Simulation summary

When Mo impurity at the Σ5 (210)[001] symmetric tilt grain boundary in face-centered cubic Ir (substitutional at an Ir site 1.8 Å from the GB plane, one solute per 0.83 nm²) is calculated with r²SCAN (remark: this method missed its lab check), the impurity segregation energy with respect to the substitutional position in bulk Ir (negative = attractive) is 0.14 eV.
We ran rev-vdW-DF2//r²SCAN+rVV10 on the reaction H(surface) + HCl(g) → Cl(surface) + H2(g) on Si(110), with one H on each top Si atom, after replacing 2.4 H per nm² by Cl (1.25 nm² cell) (remark: r2SCAN+rVV10 missed its lab check on metals) and found that its mean differential reaction energy over the range from zero to this coverage is -0.83 eV and its interval-averaged reaction energy (coverage from 0.8/nm² to the current coverage) is -0.83 eV.
We ran r²SCAN with HSE06 band edges on interstitial H in Dy2O3 (Ia-3) (with the pure elements as reservoirs) (remark: a lower state may be missing; the guest's 4f shell is frozen; not checked against measurements) and found that its formation energy with the Fermi level at midgap is 0.06 eV and its defect charge state q (EF at midgap) is 1 e.
We ran transition-state theory on ωB97M-V//r²SCAN+rVV10 on the reaction O-[C4H12NSi]* + Hf(NMe2)4 → O-Hf(NMe2)3* + [C4H12NSi]NMe2 (Hf(NMe2)4 = tetrakis(dimethylamido)hafnium) at a full inhibitor layer of bis(dimethylamino)dimethylsilane (bound by SiMe2(NMe2)2 + H* → SiC4H12N* + C2H7N; 2.0 per nm²), less one molecule per cell, on OH/NH-covered β-Si3N4(0001), with 6.0 OH nm⁻² and 6.0 NH nm⁻² (at a gas pressure of 10 Pa, in a 1.50 nm² simulation cell) (remark: not checked against measurements; a structure isn't fully relaxed; an upper limit; from a constrained structure, not a true saddle; the slab has a lower form; the true top may be higher; with estimated vibrations) and found that its base-10 logarithm of the unimolecular rate constant from the adsorbed state in s⁻¹ at 250 °C is -6.7.
When the aqueous cleavage of the Zn-O bond of Zn(OH)(H2O)2-OSn(OH)3 (a cluster model of an oxide of In, Ga, Zn or Sn, such as IGZO or ITO) by acid hydrolysis with H3O⁺ (3 extra explicit H2O, [etchant] = 1 M, hydrolysis pathway) is calculated with ωB97M-V/C-PCM//B3LYP-D4 (remark: this method missed its lab check; a structure keeps a stray imaginary mode; the metal has fewer neighbors than in many solids, so may react far more easily than its film; the metal may hold too few waters; ωB97M-V's barriers on metals are below measured ones; forms with a further bridge, which can be much lower, were left out), the maximum Gibbs energy rise from the reactants or any minimum to a later transition state at 25 °C is 42.2 kJ/mol and the log10(k_Eyring/s⁻¹) per bond at 25 °C with 1 mol/L etchant is 5.4.
We ran RPBE//rev-vdW-DF2 on Ni(CH3CH(CH3)NC(CH2)NCH(CH3)CH3)* → Ni* + CH3CH(CH3)NC(CH2)NCH(CH3)CH3* on Ni/Si-terminated NiSi(111) and found that its activation barrier relative to the adsorbed reactant is 0.65 eV.
When an O atom (bonded to 1 In, 1 Ga and 2 Zn at 1.83 to 2.34 Å) in amorphous phase of In-Ga-Zn-O with 5:1:6 cation stoichiometry (quenched sample no. 2, free of defects) is calculated with LAK on r²SCAN geometries (remark: such values missed their lab check; a learned potential made the glass), the ¹⁷O quadrupole coupling constant (C_Q) is -1.78 MHz.
We ran harmonic transition-state theory on r²SCAN+rVV10//rev-vdW-DF2 on the Langmuir–Hinshelwood step WOF4* + BH2* → WOF3* + BH2F* on W(110) (remark: the same calculation in rev-vdW-DF2 missed its lab check on barriers) and found that its log10 of the forward reaction rate per site in s⁻¹ at unit coverages and 200 °C is 2.8, its log10 of the forward reaction rate per site in s⁻¹ at unit coverages and 300 °C is 4.5, its log10 of the forward reaction rate per site in s⁻¹ at unit coverages and 400 °C is 5.7 and its log10 of the reverse rate coefficient in s⁻¹ per surface site at 300 °C, for unit coverages of the reacting species is 1.0.
When the aqueous cleavage of the Ge-O bond of GeH2(GeH3)-OH (a cluster model of germanium) by HF2⁻ (3 additional explicit H₂O, etchant at 1 mol L⁻¹, associative reaction path) is calculated with PBE0-D3(BJ)/SMD//B3LYP-D4 (remark: this method missed its lab check; the change with temperature is unreliable; rough, as its top isn't a saddle), the log10(k_Eyring/s⁻¹) per bond at 80 °C with 1 mol/L etchant is 3.0.
We ran HSE06 on r²SCAN geometries on a Zn atom (bonded to 4 O; 3.24 Å from the defect) at interstitial H (charge -1; as H on metal; nearest metals Zn at 1.7 Å, Ga at 1.8 Å, Zn at 2.2 Å, Ga at 2.9 Å and Ga at 3.1 Å) in low-density non-crystalline InGaZnO4 (mass density 5.53 g/cm³) (remark: such values missed their lab check; a learned potential made the glass; usually not the lowest form at this charge) and found that its QCC C_Q for Zn-67 is 30.4 MHz.
We ran HSE on an undercoordinated Si atom with three O neighbours near the interface in model 4 of SiO2 on Si(001) (3.8 Å into the amorphous SiO2 from interface 1, total charge 0, reaction: Si• + H2 → Si-H + H) (remark: one path at one site in one model; this method missed its lab check) and found that its initial-state energy relative to the isolated neutral dangling bond and gas-phase H2 is 0.15 eV, its TS energy referenced to the separated reactants, neutral dangling bond and gas-phase H2 is 0.56 eV, its EFS relative to neutral DB + H2(g) is 0.40 eV and its reaction energy for infinitely separated reactants and products is 0.26 eV.
We ran r²SCAN-D4//ωB97X-D3(BJ) on the dissociative (e,2e) reaction of gas-phase CBr3I leading to neutral CBr2I and the Br⁺ ion and found that its thermochemical threshold at 0 K is 13.88 eV.
When wurtzite GaN doped with 58.3% Sc on the cation sites (zero stress, one Sc28Ga20N48 special quasirandom structure (SQS)) is calculated with r²SCAN, the a is 3.450 Å and the unit-cell parameter c is 4.981 Å.
When gaseous GeH3(OMe) (name: methoxygermane) is calculated with binary-encounter-Bethe (BEB) theory on Hartree-Fock orbitals with an ωB97M-V threshold (remark: not checked against measurements), the Maxwellian-averaged ionization rate coefficient at an electron temperature of 2 eV is 1.5e-16 m³/s, the Maxwellian-averaged ionization rate coefficient at an electron temperature of 3 eV is 1.4e-15 m³/s, the Maxwellian-averaged ionization rate coefficient at an electron temperature of 5 eV is 1e-14 m³/s and the Maxwellian-averaged ionization rate coefficient at an electron temperature of 10 eV is 5.6e-14 m³/s.
We ran B2GP-PLYP-D3(BJ)//ωB97X-D3(BJ) on the gas-phase dissociative ionization e⁻ + MoCl5(NHtBu) → MoCl5⁺ + NHtBu + 2 e⁻ (remark: not checked against measurements; the neutral has a lower form) and found that its thermochemical threshold at 0 K is 10.80 eV.
We ran r²SCAN molecular dynamics on one impact of a neutral 5 eV Ar atom on graphite (0001) substrate (60° off normal, 0 K slab, initial line of flight 1.74 and 1.03 Å from two C atoms of the top layer, depth z positive into the slab from the outermost host atom) (remark: one trajectory, not a mean) and found that its shortest projectile–atom distance in the 88.4 fs snapshot is 2.74 Å, its shortest projectile–atom distance in the 119.6 fs snapshot is 3.27 Å, its shortest projectile–atom distance in the 135.2 fs snapshot is 3.40 Å, its shortest projectile–atom distance in the 150.7 fs snapshot is 3.48 Å and its shortest projectile–atom distance in the 181.9 fs snapshot is 3.81 Å.
We ran r²SCAN+rVV10//rev-vdW-DF2 on cyclo[C(CH2CH3)CH2CH2CH2CH2] adsorbate on the Al-terminated (100) surface of RuAl (remark: the same calculation in rev-vdW-DF2 missed its lab check) and found that its formation energy w.r.t. CH4(g) + H2(g) is 5.30 eV.
We ran r²SCAN+rVV10 on the reaction Hf-O + H2 → Hf-H + H-O of one molecule with one Hf-O bond in amorphous HfO2 network (one typical site: 2.17 Å bond, attacked Hf with 7 O neighbors, leaving O with 4 Hf neighbors, angles to the bond 101°, 106° and 130°) (remark: barely checked against measurements; a learned potential made the glass; probably about 0.2 eV too low, to judge by coupled cluster on molecules; the search is unsure in glasses with a metal; the attacked bond doesn't fully break) and found that its transition-state energy relative to the gas-phase molecule and pristine glass is 2.18 eV and its ETS − E(lowest state of the molecule beside the bond) is 1.81 eV.
We ran TASK on r²SCAN geometries on O-site-doped ZnO (P63mc, [F]/([F]+[O]) = 2.78%, N_F = 1.2×10²¹ cm⁻³) (periodic dopants in charge state q = 0, undoped lattice parameters from r2SCAN, w/o SOC) (remark: not checked against measurements) and found that its EF − EC is 1.132 eV.
We ran RPBE//rev-vdW-DF2 on the reaction Cu(hfac)(vtms)* → Cu(CF3C(O)CC(CF3)O)(vtms)* + H* on Al-terminated θ-CuAl2(001) precovered with 5.5 CH3 per nm² (1.83 nm² cell, hfac: hexafluoroacetylacetonate, vtms: vinyltrimethylsilane, SiC5H12) (remark: the surface itself rearranges; the layer rearranges into a higher form than its reference, and a lower one may exist; it may split as it lands; the reactant is unbound in this method, so this means little) and found that its activation barrier relative to the adsorbed reactant is 2.11 eV.
When the neutral complex [Zn(C4H4O6)(H2O)5] in water (octahedral, singlet, ligand bound by 1 carboxyl O, protonated at alcohol O ×2; ligand, in any protonation state: L-tartrate) is calculated with ωB97M-V/SMD//B3LYP-D4 with no outer waters, the Zn IAO atomic charge is 1.56 e, the intrinsic atomic orbital charge on the L-tartrate ligand is -1.65 e, the average net charge per water ligand from IAO population analysis is 0.02 e and the max q_IAO(H) is 0.433 e.
We ran r²SCAN+rVV10 on a 180° ferroelectric domain wall lying in the (21-30) plane of wurtzite Al0.833B0.167N (IDB* wall with one kink per 2.5 unit cells, moving by kink propagation, one random alloy configuration with 216 sites) (remark: not checked against measurements; a lower form on the path isn't counted) and found that its domain-wall energy is 310 mJ/m².
When a Hf atom (in HfI2; bonded to 2 I, and to 2 O of the surface) of the adsorbed product of the step O-H* + O-HfI3* → (O)2HfI2* + HI (earlier: HfI4 binds at O-H and loses I as HI) on amorphous SiO2 surface at a coverage of 4.1 OH per nm² (areal coverage of 0.69 per square nanometer) is calculated with r²SCAN ΔSCF on r²SCAN+rVV10 geometries (remark: its lab check passed, but had no case like this; one small patch, and a learned potential made the glass; the surface is metastable, as it has a lower form; its calibration, in a metal, may not carry over; the product may have lower forms; less sure for a transition metal in a compound), the Hf 4f7/2 core ionization energy (relative to the vacuum level of the surface with no adsorbate, calibrated using one experimental peak) is 22.90 eV.
We ran rev-vdW-DF2//r²SCAN+rVV10 on the reaction CoCp(CO)2 → Co(C5H5)(CO)* + CO* (CoCp(CO)2 = dicarbonyl(cyclopentadienyl)cobalt) at a full inhibitor layer of bis(dimethylamino)dimethylsilane (bound by SiMe2(NMe2)2 → SiC6H17N2* + ½ H2; 1.9 per nm²) on bare Ru(0001) surface (in-plane cell area 1.57 nm²) (remark: not checked against measurements; the inhibitors move aside, over an unknown barrier; the top may be a constrained point on the way into the layer) and found that its transition-state energy relative to the separated reactants is -0.10 eV.